Computed values

According to r2SCAN+rVV10, Al(OH)2At·2H2O in C2/c, No. 15 has a m_h* (∥ c) of 4.0 m0, a hole mass along the b-axis of 6.1 m0 and an effective mass of holes normal to the (100) plane of 14 m0.